- Ni4PtSi3 in R3, no. 146: MACE-MPA-0 (machine-learned potential) C11 202.8 GPa, C12 153.2 GPa, C13 111.2 GPa, C33 235.2 GPa, C44 -33.33 GPa
- NaAg4Sn2 in R-3m, no. 166: SevenNet-0 (machine-learned potential) C11 87.40 GPa, C12 52.27 GPa, C13 26.81 GPa, C33 28.46 GPa, C44 3.99 GPa
- lutetium oxybromide in P4/nmm, no. 129, on the lattice of NdOBr: PBEsol C11 108.3 GPa, C12 1.35 GPa, C13 16.41 GPa, C33 4.42 GPa, C44 7.61 GPa
- Mn2AuAl in P4/mmm, no. 123: PET-OMat-S (machine-learned potential) C11 90.18 GPa, C12 138.2 GPa, C13 89.34 GPa, C33 164.9 GPa, C44 66.14 GPa, highest zone-center phonon frequency of the computed cell 271.5 cm^-1
- RbPbInP2 in P-4m2, no. 115: PET-MAD-S 1.6 (machine-learned potential) C11 22.98 GPa, C12 49.63 GPa, C13 10.35 GPa, C33 36.49 GPa, C44 0.16 GPa
- CuScCr2Se6 in R3, no. 146: SevenNet-0 (machine-learned potential) C11 69.14 GPa, C12 26.20 GPa, C13 24.69 GPa, C33 39.71 GPa, C44 0.23 GPa
- PbCaCu2Se4 in P4/mmm: MACE-MPA-0 (machine-learned potential) C11 71.81 GPa, C12 33.55 GPa, C13 16.30 GPa, C33 69.01 GPa, C44 10.00 GPa
- PbZnSeTe in P3m1, no. 156: PET-OMat-S (machine-learned potential) C11 46.08 GPa, C12 22.35 GPa, C13 23.36 GPa, C33 48.21 GPa, C44 -4.39 GPa
- CuScO2 in P63/mmc, on the lattice of CuGaO2: r2SCAN C11 333.9 GPa, C12 161.3 GPa, C13 196.7 GPa, C33 623.0 GPa, C44 -3.29 GPa
- ScInSn in F-43m, no. 216: PET-MAD-S 1.6 (machine-learned potential) (remark: doubtful: the cell is unstable against strain in DFT) C11 27.31 GPa, C12 73.57 GPa, C44 -22.43 GPa
- zinc orthostannate in Fd-3m, no. 227, on the lattice of Cd2SnO4: r2SCAN C11 36.72 GPa, C12 78.36 GPa, C44 72.57 GPa
- BaSnO2 in R3m, no. 160: SevenNet-0 (machine-learned potential) C11 64.12 GPa, C12 63.09 GPa, C13 31.80 GPa, C33 59.20 GPa, C44 19.90 GPa
- Cu2CoGa in Fm-3m: MACE-MPA-0 (machine-learned potential) C11 124.4 GPa, C12 147.3 GPa, C44 104.9 GPa
- TiMoCu in F-43m, no. 216: EAM (force field) C11 93.12 GPa, C12 97.03 GPa, C44 -4.26 GPa
- CaZnO2 in R3m, no. 160: rigid-ion Morse (force field) C11 111.8 GPa, C12 70.13 GPa, C13 74.62 GPa, C33 203.6 GPa, C44 -4.40 GPa
- body-centered cubic gold: SevenNet-0 (machine-learned potential) C11 113.9 GPa, C12 131.5 GPa, C44 22.10 GPa